Computed values

Crystal  Symmetry  Case  Functional  Remark  Result
wz-GaN:Sr,Zr with 12.5% Sr and 12.5% Zr as percentages of all cation sites  -  stress-free, one quasi-random Ga36Sr6Zr6N48 cell, single domain  HSE  not checked against measurements  piezoelectric coefficient e33 0.94 C/m2; piezoelectric coefficient e31 -0.41 C/m2; piezoelectric coefficient e15 -0.28 C/m2; effective thin-film piezoelectric coefficient e31,f -0.80 C/m2
P21/c ZrO₂ with 18.8% of the cations replaced by Ti  -  stress-free, one quasi-random Zr26Ti6O64 cell  r²SCAN+rVV10  -  mass per unit volume 5.602 g cm⁻³; ω_eff of the polar phonons 335 cm^-1
H interstitial in amorphous In-Ga-Zn-O (In:Ga:Zn = 2:2:1)  -  168-atom sample no. 4  HISS + transition-state theory with r²SCAN prefactors  a learned potential made the glass; the activation energy is too high, to judge by measurements  activation energy of diffusion for the defect in the +1 charge state, 100–400 °C 1.41 eV; lg(D0 / cm² s⁻¹), charge state +1, Arrhenius fit over 100–400 °C -1.3
the gas-phase ion-pair formation e⁻ + CrBr4 → CrBr3⁺ + Br⁻ + e⁻  -  -  CCSD(T)//ωB97X-D3(BJ)  not checked against measurements; some of this molecule's thresholds have a large triples correction; a ground state's spin is unsure  thermochemical threshold at 0 K 8.38 eV
(2×1)-reconstructed Si(100) carrying one H on every dimer atom  -  etch step (*Ge)2(*GeH)SiH + HCl(g) → (*Ge)2SiHCl + *GeH2 (HCl breaking the Si-Ge dimer bond; Ge in place of three of the site's Si neighbours), 1.18 nm² cell  rev-vdW-DF2//r²SCAN+rVV10  r2SCAN+rVV10 missed its lab check on barriers  activation barrier relative to the adsorbed state 1.19 eV; transition-state energy vs. reactants at infinite separation 1.07 eV; reverse barrier 1.84 eV; max_(i<j) (Ej − Ei) along the reaction path 1.19 eV
gas-phase dissociation GeMeBr3 → GeMeBr2 + Br  -  -  PBE0-D3(BJ)//ωB97X-D3(BJ)  not checked against measurements  BDE at 0 K 3.32 eV
Cu_5 adsorbed on O-for-N substituted TiN(111) (the next N layer fully replaced by O)  -  unreacted with the surface  r²SCAN+rVV10  this method missed its lab check; an idealized termination; the flat form isn't level  energy of the heaped or upright form less the flat-lying form -0.31 eV
Al/W co-substituted Pca2₁ Hf₀.₅Zr₀.₅O₂ (Al on 12.5% of cation sites, W on 6.25% of cation sites)  -  stress-free, one quasi-random Hf13Zr13Al4W2O64 cell, single domain, axis 1 the long one and 3 along the polarization as counted from fluorite  r²SCAN+rVV10  not checked against measurements  elastic constant C44 70 GPa; elastic constant C55 42 GPa; elastic constant C66 91 GPa
quartz (SiO₂)  P3₂21  interstitial nitrogen (Nᵢ), charge 0, C1 symmetry, local vibrational mode: the only one, mainly a stretch of O-N  r²SCAN  may lie within the host's longitudinal optical band  fractional contribution of the defect's nitrogen atom to the kinetic energy of the mode 0.53; modal KE fraction (O neighbour, 1.32 Å from defect N) 0.46; inclination to the c axis of the motion of the nitrogen atom in the defect 74 degrees
the reaction Mo(N(CH3)2)2* + O* → Mo(CH3NCH2)(N(CH3)2)* + OH* on Mo(110)  -  -  optB88-vdW//rev-vdW-DF2  the same calculation in rev-vdW-DF2 missed its lab check  barrier height from the separately adsorbed reactants 1.65 eV
Ti-doped polar orthorhombic HfO₂ (Pca2₁) with Ti on 6.25% of cation sites  -  (111) film at +3% biaxial strain, one quasi-random Hf30Ti2O64 cell  r²SCAN+rVV10  -  cell volume divided by the number of cation sites 34.05 Å3; mean polar displacement of the anions from their fluorite sites 0.216 Å; in-plane film stress, averaged over the two in-plane directions (tensile > 0) 7.4 GPa
In-Ga-Zn oxide (amorphous, 2:1:2 metal atomic ratio)  -  O atom (bonded to 4 In at 2.11 to 2.46 Å), defect-free, quenched sample 2  r²SCAN  such values missed their lab check; a learned potential made the glass  ¹⁷O quadrupole coupling C_Q (eQV_zz/h) -2.47 MHz; electric field gradient asymmetry parameter 0.35
fluorinated α-Al₂O₃(0001) with 15.3 F/nm²  -  ligand transfer F* + AlCl(CH3)2 → Cl* + AlF(CH3)2, which hands Cl to a top Al atom (originally bonded to 3 O and 3 F; already with 2 Cl in place of as many F), 1.37 nm² cell  ωB97M-V//r²SCAN+rVV10  not checked against measurements; a state may be metastable  E_rxn for the most stable form of the surface found, isolated reactants to isolated products 1.12 eV
the gas-phase reaction SnH3(NiPr2) → SnH2 + HNiPr2  -  -  PBE0-D3(BJ)  not checked against measurements  reaction enthalpy change, ΔH_rxn (298 K) 59.2 kJ/mol; ΔS of reaction at T = 298 K and p = 1 bar 164 J/(mol K)
an isolated pair of neutral Mn and Fe atoms  -  lowest electronic state found, relative to the separate atoms  scalar-relativistic ωB97M-V  not checked against measurements  interatomic potential energy U(r) at r = 0.2 Å 11813.5 eV; interatomic potential energy U(r) at r = 0.25 Å 7156.2 eV; interatomic potential energy U(r) at r = 0.3 Å 4588.4 eV; interatomic potential energy U(r) at r = 0.35 Å 3107.6 eV; interatomic potential energy U(r) at r = 0.4 Å 2201.5 eV; interatomic potential energy U(r) at r = 0.45 Å 1568.9 eV
zinc-blende InP  F-43m  Cl on P's site, charge +2, no free-carrier scattering, 1e20 defects/cm³  PBEsol (partly with r²SCAN force constants) + T-matrix and Boltzmann transport  the same calculation in r2SCAN missed its lab check on dopants that give free carriers  average defect scattering rate of 0.5 THz phonons from mass contrast alone 9e-05 ns⁻¹; average defect scattering rate of 1 THz phonons from mass contrast alone 0.0020 ns⁻¹; average defect scattering rate of 1.5 THz phonons from mass contrast alone 0.023 ns⁻¹; average defect scattering rate of 2 THz phonons from mass contrast alone 0.070 ns⁻¹; average defect scattering rate of 3 THz phonons from mass contrast alone 0.0085 ns⁻¹